Calculated properties

- RbCaVCl6 (P312): HSE06 calculated electronic gap between occupied and empty levels 2.844 eV, highest spin moment of any atom 1.767 μB
- Al6C3N2 (R-3m, No. 166): B3LYP calculated electronic gap between occupied and empty levels 1.042 eV
- DyAgSi (P-62m, No. 189): HSE12s net magnetization 1.68 Bohr magnetons per atom
- TaCuGe2 (P4/nmm, No. 129): HSE06 electronic DOS in a window of about ±0.4 eV centered on the Fermi energy 0.207 states/eV per atom